Calculated properties

crystal; space group; system; method; remark; result
MnPt14Pd; P4/mmm; neutral Pt vacancy (V_Pt) (site 4 of 5), 32-atom supercell; HISS; doubtful; net spin magnetisation per cell 24.65 μB
KCrSeTe; R3m; neutral Se vacancy (V_Se), 28-atom supercell; r²SCAN; -; "net spin magnetisation per cell 23 μB; largest local magnetic moment (spin contribution) 3.549 μB"
CsCu3O2; P-3m1; Zn incorporated on the Cu sublattice (Zn_Cu), 1 of 18 replaced; LDA; -; "net spin magnetisation per cell 1 μB; largest local magnetic moment (spin contribution) 0.272 μB"
Ga2Al2P3As; Pm; neutral P vacancy (V_P) (site 3 of 3), 32-atom supercell; TM; doubtful; "net spin magnetisation per cell 0.333 μB; largest local magnetic moment (spin contribution) 0.070 μB"
tetragonal silicon disulfide; -; vanadium incorporated on the Si sublattice, 1 of 8 replaced; PBEsol; -; "net spin magnetisation per cell 1 μB; largest local magnetic moment (spin contribution) 0.899 μB"
Rb2PbTe2; Ibam; In incorporated on the Pb sublattice (In_Pb), 1 of 6 replaced; r²SCAN; -; "net spin magnetisation per cell 1 μB; largest local magnetic moment (spin contribution) 0.213 μB"
ordered AgBr0.75I0.25; I-42m; neutral Br vacancy (V_Br) (site 2 of 2), 32-atom supercell; HSE06; doubtful; net spin magnetisation per cell 1 μB
ZnN6; C2; Cl substituting for Zn, 25% Cl; MVS; -; "net spin magnetisation per cell 1 μB; largest local magnetic moment (spin contribution) 0.177 μB"
copper molybdate-III; -; Re incorporated on the Cu sublattice (Re_Cu), 1 of 4 replaced; mBEEF; not the ground state; "net spin magnetisation per cell 4 μB; largest local magnetic moment (spin contribution) 2.094 μB"
Co2Ga2Sn; P-3m1; neutral Ga vacancy (V_Ga), 30-atom supercell; OFR2; doubtful; "net spin magnetisation per cell 2.814 μB; largest local magnetic moment (spin contribution) 0.464 μB"
Ga5Al3TeSe7; P3m1; Sb substituting for Se (site 4 of 7), 3.57% Sb; r2SCAN+D3(BJ)-ATM; doubtful: the moment doesn't fit the electron count, so bands are partly filled on this k-mesh; "net spin magnetisation per cell 0.870 μB; largest local magnetic moment (spin contribution) 0.119 μB"
Ti2HgBr4; C2/m; neutral Ti vacancy, 28-atom cell; PBEsol; doubtful; "net spin magnetisation per cell 2 μB; largest local magnetic moment (spin contribution) 0.497 μB"